Computed values

compound & symmetry & system & functional & remark & result \\
\hline
cubic MgRh$_{2}$Si & Fm$\bar{3}$m & - & SCAN & - & density of states within about 0.4 eV of the Fermi level 0.319 states/eV per atom \\
monoclinic zinc tungsten oxide (ZnWO$_{4}$) & P2$_{1}$/c & (0 0 1) facet, 7.7-Å-thick slab & DFT-r2SCAN & - & computed smallest direct gap 2.654 eV \\
tetragonal MgSc$_{5}$Zn$_{4}$ (1 1 0) & P4/mmm & 9.3-Å-thick slab & DFT-r2SCAN & - & surface energy 1.39 J/m2 \\
CoSeS & P213 & (001) surface, 5.6 Å film & DFT-HSE06 & doubtful: this k-mesh is coarse for a metal & electron affinity 4.25 eV \\